Relaxed structures from a DFT study of Ga on As's site near the interface of Al2O3 on In0.5Ga0.5As(110)

They can include metastable forms and reference structures, such as a clean host or a free molecule. Learned potentials proposed many of the starting structures, and made any amorphous part.

A periodic cell (Al60As53Ga31H4In24O90, charge +1, net moment 1 μB), relaxed in HSE06:
262
Lattice="11.849 0 0 0 12.4576 0 0.4713 -0.3127 30.4117" pbc="T T T"
As 1.622 4.133 0.143
As 1.597 8.233 0.192
As 7.341 8.272 0.17
As 1.606 12.442 0.314
As 7.807 4.157 0.433
Ga 3.068 6.195 0.487
Ga 9.058 1.922 0.644
Ga 8.885 6.474 0.661
Ga 8.926 10.04 0.712
Ga 2.698 10.3 0.843
As 7.726 12.292 0.799
Ga 2.724 2.1 0.881
H 8.54 12.301 2.08
In 0.191 4.127 2.351
In 0.25 8.216 2.443
In 6.093 4.16 2.488
In 6.035 8.205 2.454
In 0.135 12.356 2.494
As 10.464 2.029 2.637
As 4.437 2.111 2.621
As 4.416 6.157 2.577
As 10.417 6.198 2.563
As 4.384 10.248 2.62
As 10.426 10.236 2.636
In 5.818 12.39 2.663
As 1.658 4.097 4.569
As 7.626 4.083 4.618
Ga 8.998 6.166 4.631
As 1.711 8.196 4.623
As 7.593 8.219 4.581
Ga 8.959 10.29 4.643
As 1.693 12.376 4.624
As 7.567 12.377 4.638
Ga 3.03 2.032 4.685
Ga 8.966 1.995 4.651
Ga 3.097 6.13 4.654
Ga 3.039 10.286 4.705
As 4.406 1.993 6.747
As 10.327 1.977 6.731
In 6.028 4.054 6.709
In 11.913 4.059 6.651
As 4.426 6.119 6.732
As 10.332 6.137 6.717
In 6.018 8.197 6.683
In 11.923 8.209 6.663
As 4.429 10.28 6.745
As 10.336 10.293 6.695
In 6 12.374 6.729
In 11.933 12.369 6.691
Ga 2.999 1.988 8.796
Ga 8.969 1.968 8.821
As 1.625 4.048 8.765
As 7.601 4.045 8.815
Ga 3.01 6.114 8.758
Ga 8.974 6.117 8.8
As 1.651 8.194 8.758
As 7.611 8.193 8.772
Ga 3.024 10.268 8.785
Ga 8.97 10.278 8.757
As 1.656 12.348 8.792
As 7.603 12.354 8.786
In 5.944 -0.082 10.797
As 4.367 6.115 10.824
In 5.978 8.161 10.815
In 11.917 8.185 10.841
As 4.415 10.249 10.835
As 10.306 10.252 10.836
As 10.328 1.939 10.923
As 4.379 1.996 10.865
In 5.987 4.047 10.884
In 11.924 4.014 10.883
As 10.329 6.093 10.892
In 11.932 12.321 10.892
Ga 8.82 10.199 12.811
As 1.783 -0.131 12.916
As 7.5 -0.108 12.879
As 1.715 4.033 12.95
Ga 8.919 6.048 12.94
Ga 3.014 6.133 12.882
As 7.524 8.097 12.927
Ga 3.066 10.21 12.899
Ga 8.947 1.918 13.002
Ga 3.104 1.96 12.99
As 7.555 3.988 13.008
As 1.567 8.219 12.99
In 11.571 8.467 14.932
Ga 9.9 10.723 14.928
In 11.966 12.248 14.892
As 10.56 2.011 14.972
As 4.346 6.034 14.97
As 10.315 6.138 14.993
In 5.979 8.06 15.042
As 4.425 10.153 15.008
In 6.014 3.956 15.137
In 12.036 4.146 15.052
In 6.068 12.214 15.08
As 4.458 1.886 15.152
As 8.353 12.051 16.521
Ga 2.556 6.371 16.639
Ga 2.743 9.979 16.795
Ga 2.846 1.976 17.04
As 7.955 3.572 17.047
As 1.684 12.259 17.004
Ga 9.046 5.792 17.081
As 1.054 8.245 17.098
Ga 9.881 1.759 17.34
As 1.518 4.2 17.321
As 7.445 7.721 17.286
Ga 8.656 9.862 17.337
H 3.51 9.509 18.214
O 3.539 6.698 18.25
O 10.364 9.932 18.308
H 7.234 3.693 18.38
O 10.954 2.855 18.512
O 3.44 1.501 18.928
O 9.987 5.528 18.893
O 10.479 0.526 18.967
O 5.004 4.136 19.118
Al 11.024 11.36 19.138
Al 11.417 4.49 19.178
Al 2.165 0.175 19.328
Al 3.835 5.394 19.376
Al 3.888 8.025 19.377
O 5.293 9.132 19.585
O 8.089 9.924 19.568
Al 7.069 8.456 19.674
Al 9.838 9.112 19.802
O 0.797 11.202 19.776
Al 11.222 1.846 19.999
Al 4.043 2.772 19.996
O 8.818 7.72 19.953
O 6.331 11.672 19.992
O 2.821 4.179 20.224
O 3.258 11.293 20.197
O 1.148 1.377 20.299
Al 9.021 6.065 20.285
O 2.318 8.39 20.312
O 5.969 2.365 20.426
Al 6.261 4.088 20.375
O 0.708 5.714 20.41
O 4.585 6.66 20.395
Al 4.94 10.689 20.357
O 7.368 5.445 20.523
Al 1.934 10.123 20.524
O 11.355 8.576 20.691
O 10.091 10.762 20.743
Al 8.137 11.228 20.735
Al 6.351 0.743 20.789
O 10.968 3.62 20.783
Al 0.848 7.418 20.893
O 8.091 0.564 21.084
O 6.746 7.996 21.424
Al 1.7 4.654 21.504
Al 5.907 6.403 21.566
O 10.697 1.186 21.669
O 3.579 2.207 21.674
Al 1.897 1.827 21.823
O 5.421 4.597 21.863
O 9.861 5.961 21.889
Al 11.252 10 21.974
O 5.245 0.435 22.059
O 5.023 10.243 22.105
Al 9.047 1.44 22.23
O 1.256 10.004 22.154
Al 10.237 4.233 22.274
O 7.783 10.52 22.356
O 1.174 3.244 22.528
O 8.775 3.166 22.615
Al 6.479 9.296 22.57
O 2.653 5.487 22.717
O 0.611 7.1 22.7
O 1.448 0.539 22.974
Al 4.84 2.005 23
Al 10.677 7.187 23.009
Al 11.503 0.457 23.063
O 5.189 6.657 23.143
O 10.473 8.919 23.163
Al 4.351 5.077 23.333
O 11.077 11.277 23.284
Al 4.777 11.644 23.252
O 8.973 0.465 23.701
O 11.168 4.421 23.741
Al 2.002 9.704 23.729
O 2.914 8.218 23.843
O 6.472 1.988 23.869
Al 1.995 6.657 23.924
Al 7.99 11.419 23.934
O 4.308 3.458 24.035
O 4.113 0.763 24.147
Al 7.613 3.322 24.114
O 3.244 10.929 24.146
O 6.158 8.771 24.19
O 6.293 11.721 24.167
Al 0.497 3.033 24.317
O 11.201 1.603 24.355
Al 4.547 7.686 24.407
Al 2.374 0.605 24.503
O 6.933 4.776 24.641
O 10.169 6.755 24.627
Al 10.748 10.069 24.587
O 3.63 6.058 24.908
O 0.723 9.725 24.907
O 8.895 10.303 24.931
O 2.097 2.281 24.956
Al 9.521 1.312 25.227
Al 6.022 0.68 25.28
O 8.838 2.949 25.346
Al 11.274 5.374 25.279
O 0.941 6.435 25.396
Al 3.723 2.844 25.579
O 7.749 0.497 25.944
O 12.128 3.876 25.874
Al 6.58 8.529 25.905
O 2.08 -0.16 26.048
Al 3.356 11.077 25.989
O 7.555 7.036 26.057
O 4.848 8.2 26.123
Al 9.304 7.063 26.154
O 5.031 1.834 26.325
Al 6.875 5.338 26.275
O 4.974 11.52 26.284
O 10.795 10.349 26.354
Al 3.806 5.653 26.646
O 3.016 4.03 26.743
O 10.223 5.677 26.758
O 2.547 9.752 26.818
Al 0.674 9.985 26.765
Al 9.012 10.131 26.767
O 10.112 1.453 26.87
O 7.166 9.852 26.903
O 5.399 5.47 27.064
Al 1.207 6.859 27.149
Al 9.01 3.085 27.151
Al 1.35 3.705 27.282
O 9.474 8.405 27.273
O 2.925 7.006 27.431
O 7.753 4.338 27.471
Al 3.763 8.606 27.505
O 12.17 8.316 27.577
Al 7.953 0.376 27.712
Al 5.793 10.773 27.672
Al 1.78 0.345 27.84
O 0.967 2.001 27.823
O 0.764 5.315 27.953
O 0.512 11.486 27.952
O 9.102 11.499 27.957
Al 4.981 1.237 28.075
O 3.424 0.555 28.246
Al 11.106 1.885 28.242
O 6.315 -0.087 28.278
O 8.064 2.023 28.257
O 10.427 3.538 28.31
Al 10.877 5.242 28.35
O 4.769 9.626 28.452
Al 10.684 8.283 28.616
Al 6.968 3.348 28.838
Al 10.739 11.508 28.784
O 5.448 2.603 29
O 10.517 6.636 29.343
O 10.702 0.736 29.494
O 10.585 9.84 29.483
H 4.609 5.892 29.743

A periodic cell (Al60As53Ga31H4In24O90, charge +1, net moment 1 μB), relaxed in HSE06:
262
Lattice="11.849 0 0 0 12.4576 0 0.4713 -0.3127 30.4117" pbc="T T T"
As 1.609 4.094 0.168
As 1.595 8.194 0.216
As 7.354 8.237 0.173
As 1.588 12.386 0.341
As 7.826 4.105 0.408
Ga 3.061 6.151 0.5
Ga 9.085 1.876 0.624
Ga 8.898 6.434 0.651
Ga 8.936 10.018 0.702
As 7.74 12.261 0.813
Ga 2.698 2.048 0.893
Ga 2.695 10.26 0.868
H 8.541 12.269 2.103
In 0.188 4.093 2.373
In 6.101 4.12 2.466
In 0.245 8.18 2.459
In 6.045 8.17 2.456
In 0.134 12.316 2.516
As 10.463 1.992 2.641
As 4.435 2.08 2.62
As 4.425 6.122 2.583
As 10.412 6.163 2.573
As 4.393 10.212 2.635
As 10.421 10.201 2.643
In 5.817 12.361 2.664
Ga 8.961 1.971 4.649
As 1.66 4.072 4.587
As 7.621 4.057 4.614
Ga 8.995 6.138 4.636
As 1.713 8.169 4.638
As 7.59 8.191 4.595
Ga 8.952 10.263 4.642
As 1.699 12.352 4.635
As 7.562 12.352 4.649
Ga 3.035 2.01 4.69
Ga 3.101 6.104 4.661
Ga 3.042 10.259 4.714
As 10.321 1.964 6.737
In 6.026 4.04 6.707
In 11.918 4.042 6.667
As 4.421 6.102 6.748
As 10.33 6.117 6.728
In 6.01 8.178 6.691
In 11.922 8.189 6.675
As 10.336 10.275 6.692
In 5.993 12.357 6.738
In 11.927 12.357 6.685
As 4.406 1.98 6.759
As 4.424 10.261 6.762
Ga 8.955 10.266 8.738
Ga 3.003 1.98 8.809
Ga 8.958 1.966 8.824
As 1.626 4.042 8.79
As 7.591 4.042 8.822
Ga 3.009 6.113 8.779
Ga 8.971 6.106 8.807
As 1.636 8.184 8.785
As 7.604 8.181 8.786
Ga 3.017 10.252 8.8
As 1.66 12.341 8.776
As 7.597 12.344 8.8
In 5.945 -0.102 10.818
In 5.984 8.168 10.84
As 10.315 10.253 10.808
In 11.918 12.341 10.847
As 10.306 1.948 10.933
As 4.391 1.993 10.882
In 11.912 4.02 10.899
In 5.977 4.057 10.891
As 4.358 6.129 10.855
As 10.3 6.089 10.917
In 11.913 8.166 10.88
As 4.401 10.238 10.861
Ga 8.792 10.242 12.72
As 1.814 -0.123 12.83
As 7.479 -0.091 12.938
Ga 2.993 6.161 12.914
Ga 3.045 10.182 12.927
Ga 3.101 1.979 12.999
Ga 8.926 1.95 13.016
As 1.708 4.05 12.962
As 7.495 3.99 13.043
Ga 8.883 6.047 12.968
As 7.525 8.134 12.98
As 1.504 8.228 13.066
In 11.912 -0.073 14.678
Ga 9.887 10.81 14.923
As 10.514 2.087 14.983
As 4.346 6.047 14.991
As 10.267 6.135 15.018
In 11.433 8.49 15.013
As 4.385 10.158 15.044
In 12.019 4.191 15.052
In 5.983 8.083 15.124
As 4.367 1.836 15.208
In 5.949 3.922 15.196
In 6.064 12.199 15.178
As 8.313 12.013 16.626
Ga 2.563 6.372 16.662
Ga 2.685 9.939 16.814
Ga 8.926 9.727 17.04
As 1.493 12.181 16.969
Ga 2.719 2.03 17.086
As 7.932 3.565 17.051
Ga 8.997 5.8 17.115
As 1.017 8.199 17.122
Ga 9.838 1.729 17.342
As 1.453 4.228 17.339
As 7.47 7.78 17.34
H 3.463 9.587 18.231
O 3.546 6.724 18.266
O 10.406 10.002 18.304
H 7.225 3.635 18.392
O 10.878 2.872 18.518
Al 11.404 11.465 18.511
O 10.556 0.499 18.853
O 3.393 1.537 18.882
O 9.959 5.568 18.904
O 5.042 4.172 19.096
Al 11.359 4.495 19.202
Al 2.193 0.161 19.338
Al 3.878 5.425 19.39
Al 3.905 8.043 19.412
O 5.292 9.16 19.548
O 5.934 11.947 19.565
Al 7.11 8.627 19.726
O 0.816 11.206 19.715
Al 9.88 9.297 19.848
O 8.036 10.117 19.81
O 8.863 7.864 19.921
Al 11.208 1.81 19.963
Al 4.094 2.785 19.956
O 2.854 4.198 20.193
Al 4.924 10.765 20.234
O 3.211 11.314 20.225
O 1.144 1.378 20.268
Al 9.02 6.201 20.277
O 2.324 8.4 20.316
O 6.014 2.408 20.416
Al 6.298 4.134 20.369
O 0.708 5.723 20.398
O 4.606 6.691 20.412
O 7.38 5.53 20.512
Al 1.905 10.128 20.522
Al 6.332 0.723 20.636
O 11.381 8.594 20.725
O 10.966 3.619 20.787
Al 0.848 7.426 20.89
O 10.141 10.727 20.967
O 8.053 0.507 21.094
Al 8.456 11.214 21.067
Al 1.73 4.681 21.465
O 6.774 8.072 21.454
O 10.648 1.162 21.621
O 3.62 2.208 21.621
Al 5.951 6.464 21.567
Al 1.938 1.846 21.767
O 5.453 4.635 21.845
O 9.86 6.008 21.875
O 5.32 0.466 22.02
O 5.088 10.304 22.004
Al 11.293 9.981 22.065
Al 9.003 1.442 22.223
Al 10.22 4.267 22.246
O 1.274 10.026 22.171
O 1.226 3.266 22.475
O 8.772 3.176 22.605
Al 6.524 9.394 22.608
O 7.834 10.603 22.593
O 2.675 5.507 22.69
O 0.627 7.104 22.703
O 1.492 0.552 22.908
Al 11.546 0.452 22.974
Al 4.899 2.009 22.951
Al 10.693 7.204 23.019
O 5.218 6.667 23.148
Al 4.776 11.666 23.151
Al 4.376 5.091 23.3
O 10.518 8.924 23.265
O 11.144 11.306 23.379
O 9.017 0.533 23.75
O 11.197 4.445 23.691
Al 2.003 9.71 23.742
O 2.922 8.229 23.847
O 6.481 1.972 23.884
Al 2.012 6.661 23.914
O 4.337 3.467 23.996
O 4.127 0.778 24.104
Al 7.615 3.296 24.115
O 3.247 10.943 24.113
O 11.32 1.654 24.248
Al 0.577 3.093 24.233
O 6.133 8.792 24.2
Al 7.933 11.569 24.229
O 6.187 11.678 24.175
Al 4.561 7.701 24.398
Al 2.39 0.617 24.457
O 6.964 4.759 24.646
O 10.158 6.727 24.619
Al 10.753 10.104 24.66
O 2.125 2.299 24.908
O 3.635 6.063 24.892
O 0.746 9.739 24.949
O 8.92 10.344 25.028
Al 9.772 1.438 25.12
Al 5.87 0.608 25.289
O 8.882 2.942 25.325
Al 11.275 5.371 25.252
O 0.947 6.428 25.386
Al 3.739 2.864 25.538
O 12.136 3.868 25.819
O 7.599 0.292 25.893
Al 6.575 8.526 25.907
Al 3.342 11.06 25.949
O 2.109 -0.133 26.019
O 7.553 7.03 26.051
Al 9.302 7.041 26.149
O 4.848 8.181 26.134
O 4.977 1.82 26.334
Al 6.881 5.33 26.27
O 4.932 11.528 26.327
O 10.816 10.306 26.447
Al 3.817 5.656 26.625
O 3.019 4.036 26.708
O 10.233 5.658 26.747
O 10.161 1.417 26.806
O 2.563 9.748 26.824
Al 0.7 9.954 26.798
Al 9.01 10.094 26.824
O 7.148 9.83 26.939
Al 9.011 3.064 27.12
O 5.404 5.445 27.057
Al 1.214 6.828 27.141
Al 1.355 3.692 27.223
O 9.47 8.361 27.295
O 2.928 6.99 27.433
O 7.766 4.321 27.458
Al 3.766 8.59 27.511
Al 7.896 0.315 27.646
O 12.192 8.282 27.599
Al 5.766 10.756 27.699
Al 1.793 0.355 27.795
O 0.973 2.002 27.788
O 0.768 5.276 27.936
O 0.547 11.493 27.95
O 9.085 11.492 27.968
Al 4.959 1.229 28.091
Al 11.116 1.862 28.209
O 8.046 1.973 28.156
O 6.284 -0.106 28.312
O 3.4 0.569 28.307
O 10.42 3.505 28.276
Al 10.881 5.21 28.335
O 4.757 9.599 28.481
Al 10.697 8.251 28.62
Al 10.748 11.488 28.742
Al 6.985 3.31 28.807
O 5.459 2.594 28.997
O 10.53 6.597 29.344
O 10.708 0.72 29.464
O 10.59 9.823 29.468
H 4.599 5.851 29.756

A periodic cell (Al60As54Ga30H4In24O90), relaxed in r2SCAN:
262
Lattice="11.849 0 0 0 12.4576 0 0.4713 -0.3127 30.4117" pbc="T T T"
As 1.629 4.107 0.149
As 1.61 8.212 0.184
As 7.354 8.265 0.166
As 1.615 12.408 0.313
As 7.817 4.159 0.434
Ga 3.073 6.168 0.486
Ga 9.07 1.917 0.635
Ga 8.897 6.468 0.658
Ga 8.925 10.045 0.711
Ga 2.722 10.273 0.818
As 7.72 12.292 0.791
Ga 2.73 2.069 0.863
H 8.52 12.306 2.077
In 0.202 4.106 2.359
In 0.258 8.201 2.433
In 6.099 4.142 2.485
In 6.044 8.186 2.45
In 0.146 12.331 2.493
As 10.466 2.008 2.636
As 4.436 2.092 2.615
As 4.416 6.14 2.578
As 10.422 6.182 2.564
As 4.388 10.228 2.615
As 10.421 10.218 2.64
In 5.824 12.372 2.681
As 1.67 4.077 4.579
As 7.635 4.061 4.617
Ga 9.008 6.142 4.631
As 1.719 8.178 4.618
As 7.603 8.195 4.584
As 1.707 12.356 4.622
Ga 3.04 2.013 4.687
Ga 8.975 1.974 4.651
Ga 3.103 6.113 4.655
Ga 3.048 10.265 4.701
Ga 8.964 10.268 4.651
As 7.574 12.356 4.665
As 10.331 1.953 6.729
In 6.033 4.032 6.711
In 11.928 4.034 6.666
As 4.423 6.097 6.734
As 10.334 6.11 6.719
In 6.021 8.174 6.686
In 11.929 8.185 6.661
As 4.428 10.258 6.748
As 10.333 10.268 6.704
In 11.938 12.343 6.682
As 4.407 1.971 6.756
In 6.008 12.351 6.77
Ga 8.976 1.942 8.82
Ga 3.013 1.958 8.816
As 1.64 4.022 8.784
As 7.612 4.011 8.812
Ga 3.023 6.09 8.772
Ga 8.973 6.092 8.8
As 1.657 8.169 8.758
As 7.614 8.168 8.774
Ga 3.031 10.24 8.795
Ga 8.968 10.253 8.769
As 1.669 12.324 8.776
As 7.605 12.33 8.839
As 4.415 6.066 10.809
In 6.008 8.139 10.85
In 11.909 8.158 10.841
As 4.427 10.22 10.839
As 10.297 10.236 10.842
In 11.913 12.309 10.847
As 4.376 1.933 10.894
As 10.3 1.923 10.928
In 5.998 3.982 10.886
In 11.91 3.994 10.892
As 10.303 6.069 10.898
In 5.977 12.329 10.902
Ga 8.84 10.255 12.849
Ga 8.877 6.025 12.946
Ga 3.069 6.064 12.861
As 1.702 8.14 12.884
Ga 3.12 10.19 12.928
As 1.755 12.262 12.874
As 7.484 -0.134 13.034
Ga 3.054 1.923 13.001
Ga 8.907 1.903 13.014
As 1.703 3.999 12.952
As 7.496 3.961 13.043
As 7.542 8.124 12.971
In 11.777 8.144 14.806
As 10.22 10.207 14.831
In 11.841 12.239 14.758
As 10.428 1.917 15.005
In 11.975 4 15.038
As 10.297 6.008 14.957
As 4.323 6.055 14.983
As 4.444 10.224 15.044
In 5.975 8.097 15.099
As 4.334 1.865 15.181
In 5.922 3.962 15.206
In 6.139 -0.126 15.351
Ga 2.544 6.317 16.674
Ga 2.724 9.864 16.77
Ga 8.907 10.23 16.938
As 7.9 3.751 17.003
Ga 8.97 5.963 17.043
As 1.541 12.132 16.962
Ga 2.713 1.985 17.061
As 1.03 8.143 17.091
As 7.584 8.023 17.2
Ga 9.596 1.651 17.349
As 1.415 4.155 17.337
As 7.765 -0.081 17.426
H 3.496 9.506 18.188
O 10.428 10.053 18.212
O 3.548 6.675 18.257
H 7.204 3.828 18.351
O 10.698 2.808 18.502
Al 11.458 11.45 18.514
O 10.59 0.431 18.888
O 3.424 1.481 18.874
O 9.94 5.563 18.855
O 4.999 4.145 19.099
Al 11.276 4.42 19.105
Al 2.202 0.146 19.341
Al 3.835 5.394 19.408
Al 3.893 8.017 19.386
Al 7.129 8.556 19.631
O 5.283 9.128 19.58
O 8.097 10.011 19.582
Al 9.844 9.306 19.742
O 0.86 11.209 19.733
Al 11.191 1.764 19.932
O 8.876 7.816 19.893
Al 4.056 2.758 19.956
O 6.293 11.647 20.065
O 1.152 1.383 20.245
O 2.814 4.162 20.207
O 3.274 11.304 20.223
Al 6.28 4.102 20.345
Al 9.024 6.163 20.253
O 2.337 8.412 20.314
O 5.963 2.372 20.397
O 0.73 5.765 20.403
O 4.579 6.662 20.415
Al 4.937 10.664 20.393
O 7.37 5.496 20.496
Al 1.934 10.132 20.552
O 10.999 3.636 20.749
O 11.382 8.646 20.656
Al 6.367 0.743 20.756
Al 8.224 11.247 20.785
Al 0.833 7.457 20.875
O 10.001 10.737 20.906
O 8.101 0.6 21.075
O 6.772 8.031 21.396
Al 1.682 4.68 21.469
Al 5.943 6.432 21.546
O 10.7 1.199 21.643
O 3.583 2.184 21.629
Al 1.891 1.842 21.778
O 5.447 4.603 21.85
O 9.861 6.003 21.862
Al 11.209 10.024 21.978
O 5.306 0.475 22.092
Al 9.055 1.464 22.217
Al 10.253 4.271 22.222
O 1.241 10.043 22.169
O 4.999 10.243 22.153
O 7.742 10.563 22.408
O 1.188 3.258 22.507
O 8.792 3.203 22.592
Al 6.487 9.308 22.569
O 2.653 5.505 22.693
O 0.609 7.14 22.702
O 1.456 0.554 22.938
Al 11.511 0.465 23.034
Al 4.849 2.035 22.968
Al 10.671 7.215 23.002
O 5.205 6.681 23.125
O 10.479 8.936 23.205
Al 4.354 5.101 23.301
O 11.096 11.302 23.343
Al 4.799 11.681 23.269
O 8.961 0.498 23.701
O 11.177 4.448 23.703
Al 1.991 9.725 23.727
O 2.922 8.246 23.844
O 6.492 2.054 23.874
Al 1.992 6.681 23.899
O 4.303 3.479 24.009
Al 7.983 11.441 23.955
O 4.115 0.813 24.142
Al 7.654 3.379 24.09
O 3.214 10.981 24.148
O 6.17 8.786 24.201
O 6.287 11.77 24.237
O 11.207 1.625 24.323
Al 0.506 3.049 24.279
Al 4.56 7.706 24.4
Al 2.38 0.591 24.475
O 6.961 4.822 24.635
O 10.154 6.755 24.62
Al 10.754 10.088 24.613
O 2.087 2.275 24.944
O 3.643 6.076 24.892
O 0.735 9.727 24.937
O 8.892 10.337 24.968
Al 6.095 0.8 25.244
Al 9.554 1.341 25.211
O 8.869 2.985 25.335
Al 11.267 5.384 25.254
O 0.944 6.442 25.385
Al 3.721 2.832 25.542
O 12.117 3.883 25.847
Al 6.58 8.554 25.917
O 2.08 -0.143 26.049
O 7.771 0.558 25.961
Al 3.328 11.059 25.991
O 7.554 7.058 26.077
O 4.849 8.211 26.135
Al 9.306 7.074 26.155
O 5.048 1.849 26.323
Al 6.882 5.359 26.277
O 4.927 11.448 26.346
O 10.798 10.345 26.393
Al 3.814 5.652 26.624
O 3.022 4.028 26.713
O 10.237 5.692 26.761
Al 0.679 9.976 26.786
Al 9.008 10.138 26.793
O 10.141 1.477 26.861
O 2.54 9.744 26.855
O 7.165 9.858 26.946
Al 9.024 3.098 27.144
O 5.404 5.468 27.07
Al 1.216 6.855 27.136
Al 1.353 3.707 27.235
O 9.473 8.405 27.295
O 2.932 6.997 27.431
O 7.766 4.352 27.469
Al 3.771 8.6 27.528
O 12.175 8.305 27.593
Al 7.942 0.386 27.726
Al 5.773 10.758 27.718
Al 1.784 0.369 27.813
O 0.971 2.02 27.816
O 0.78 5.306 27.945
O 0.523 11.504 27.963
O 9.102 11.518 27.976
Al 4.983 1.252 28.073
Al 11.115 1.901 28.246
O 6.306 -0.08 28.292
O 3.41 0.615 28.271
O 8.082 2.036 28.266
O 10.431 3.549 28.322
Al 10.894 5.247 28.35
O 4.774 9.589 28.523
Al 10.689 8.282 28.627
Al 6.98 3.363 28.835
Al 10.748 11.517 28.785
O 5.459 2.618 29.003
O 10.532 6.633 29.361
O 10.713 0.749 29.503
O 10.594 9.846 29.492
H 4.617 5.862 29.754
